| Formula | System | Theory | Remark | Coordination number of F |
|---|---|---|---|---|
| one fluorine atom introduced into the amorphous TaN structure | average over structural models, each at its lowest-energy site | r2SCAN meta-GGA | a most stable site has a host atom moved to another place, and a lower one may have been missed; a learned potential made the glass | 2.7 |